According to DFT-PBEsol, Nb4C2SnS (space group P-6m2) has a lowest zone-centre optic mode frequency (negative when imaginary) of 84.71 1/cm, a phonon-limited basal-plane resistivity at 300 K of 15.79 μΩ-cm, a phonon-limited electrical resistivity ρ$_c$ at 300 K of 47.76 μΩ-cm, an electron-phonon mass enhancement parameter λ of 0.437 and an electronic mean free path ℓ at 300 K of 6.601 nm.
At the DFT-PBEsol level, δ-Al$_3$Ni$_2$ (ε_[11$\bar{2}$0] = -1%, uniaxial) shows a lowest zone-centre optic mode frequency (negative when imaginary) of 202.6 1/cm.
According to HSEsol, thallium palladium arsenide (TlPd$_5$As) (space group P4/mmm) has a lowest zone-centre optic mode frequency (negative when imaginary) of 83.28 1/cm.
At the DFT-HSE06 level, CdZnSi$_2$As$_4$ (space group I$\bar{4}$) (under biaxial strain of +2% in the (100) plane) shows a lowest zone-centre optic mode frequency (negative when imaginary) of 65.23 1/cm.
At the MACE-MPA-0 (machine-learned potential) level, ordered Al$_{0.25}$In$_{0.75}$N (space group P$\bar{4}$3m) (keeping the ScIn$_3$N$_4$ lattice) shows a lowest zone-centre optic mode frequency (negative when imaginary) of 118.9 1/cm.
At the r²SCAN+D3(BJ) level, sodium indium gallium sulfide (Na$_2$InGaS$_4$) (space group I$\bar{4}$) shows a lowest zone-centre optic mode frequency (negative when imaginary) of 90.10 1/cm, a mean electronic dielectric constant ε$_∞$ of 4.291, a static refractive index n(0) averaged over directions of 2.071 and a double refraction (n$_e$ − n$_o$) of -0.006.
At the DFT-PBEsol level, intermetallic NiCo$_2$Cd$_3$ (space group P4/mmm) (keeping the NiCo$_2$Al$_3$ lattice) shows a lowest zone-centre optic mode frequency (negative when imaginary) of 150.2 1/cm.
According to DFT-PBEsol, rhombohedral double perovskite Ba$_2$BiSbO$_6$ has a lowest zone-centre optic mode frequency (negative when imaginary) of 19.98 1/cm, a mean electronic dielectric constant ε$_∞$ of 5.517, a static refractive index n(0) averaged over directions of 2.349 and a double refraction (n$_e$ − n$_o$) of -0.054.
According to DFT-PBEsol, InAl$_2$As$_2$Bi (space group P3m1) has a lowest zone-centre optic mode frequency (negative when imaginary) of 32.67 1/cm.
At the DFT-PBEsol level, barium gallium niobium oxide (Ba$_2$GaNbO$_6$) (space group Fm$\bar{3}$m) (under biaxial strain of +3% in the (111) plane) shows a lowest zone-centre optic mode frequency (negative when imaginary) of 105.9 1/cm, a mean electronic dielectric constant ε$_∞$ of 5.196, a static refractive index n(0) averaged over directions of 2.279 and a double refraction (n$_e$ − n$_o$) of -0.026.
According to DFT-PBEsol, Cd$_4$ZnS$_4$Te (space group Imm2) has a lowest zone-centre optic mode frequency (negative when imaginary) of 28.53 1/cm.
According to rVV10, AlB2-type scandium diboride (ε_[0001] = +3%, uniaxial) has a lowest zone-centre optic mode frequency (negative when imaginary) of 382.6 1/cm.